Formula & Symmetry & Case & Theory & Ionisation energy [eV] \\
\hline
NaAuO$_2$ & #63 & (100) slab, 3.6 Å thick film & r2SCAN+D4 & 5.01 \\